Computed values

Within HSE06 + SOC, electrons in Hf2TiNi4Sb4 (space group I-42m) is found to have a Seebeck coefficient α for a doping density of 1e+18/cm³ at 900 K of -118 μV K⁻¹, a Seebeck coefficient α for a doping density of 1e+19/cm³ at 900 K of -442 μV K⁻¹, a Seebeck coefficient α for a doping density of 1e+20/cm³ at 900 K of -311 μV K⁻¹ and a Seebeck coefficient α for a doping density of 1e+21/cm³ at 900 K of -141 μV K⁻¹. Within r2SCAN+rVV10, BO₃Sb (space group P2₁/c) (T/K = 300) is found to have an a-axis lattice thermal conductivity of a single 100 nm grain of 2.1 W m⁻¹ K⁻¹, a lattice contribution to the thermal conductivity along b within one grain of size 100 nm of 1.4 W m⁻¹ K⁻¹ and a phonon thermal conductivity in the c direction inside one 100 nm grain of 1.7 W m⁻¹ K⁻¹. Within r2SCAN meta-GGA, orthorhombic zirconium(IV) molybdate is found to have a stiffness matrix element C11 of 117 GPa, a stiffness matrix element C12 of 49.3 GPa, a stiffness matrix element C13 of 41.5 GPa, a stiffness matrix element C22 of 68.4 GPa, a stiffness matrix element C23 of 39.9 GPa and a stiffness matrix element C33 of 115 GPa. Within HSE06 + SOC, electrons in the conduction band of AlCu₂GaS₂Se₂ (space group C2) is found to have a peak thermoelectric power factor per relaxation time at 600 K for a thermopower magnitude of 100 μV/K or more of 4.7 ×10¹⁰ W/(m K² s) and a peak thermoelectric power factor per relaxation time at 900 K for a thermopower magnitude of 100 μV/K or more of 10 ×10¹⁰ W/(m K² s). AuO₈RbS₂ (space group P-1) was studied in r2SCAN meta-GGA, where its NN S–O separation equals 1.44 Å, its NN Au–O separation equals 2.00 Å and its NN Rb–O separation equals 3.00 Å. Within r2SCAN + SOC, electrons in the conduction band of CuPt₂S₄ (space group P2/m) (remark: The undoped crystal's own electrons and holes change the coefficient by 10 μV/K or more up to 10¹⁹ per cm³ at 600 K and up to 10²⁰ at 900 K, and the second set's often at heavier doping and lower temperature too. Those values hang on the gap, and on giving electrons and holes the same relaxation time. r2SCAN usually makes a gap too narrow. HSE06 gives these bands a gap of 0.98 eV) is found to have a Seebeck coefficient α for a doping density of 1e+18/cm³ at 600 K of -204 μV K⁻¹, a Seebeck coefficient α for a doping density of 1e+19/cm³ at 600 K of -369 μV K⁻¹, a Seebeck coefficient α for a doping density of 1e+20/cm³ at 600 K of -232 μV K⁻¹ and a Seebeck coefficient α for a doping density of 1e+21/cm³ at 600 K of -101 μV K⁻¹. CuMn4AlSe8 (space group F-43m) (at 300 K) was studied in r2SCAN meta-GGA, where its median mean free path Λ of thermal energy carriers equals 77 nm, its thermal-conductivity-weighted median phonon group velocity equals 2.2 km s⁻¹ and its median phonon scattering time for heat-carrying modes equals 23 ps. La₂O₅Ti (space group Pnma) was studied in r2SCAN meta-GGA (remark: without LO-TO splitting), where its highest phonon wavenumber at q = 0 (without LO–TO splitting) equals 826 cm⁻¹.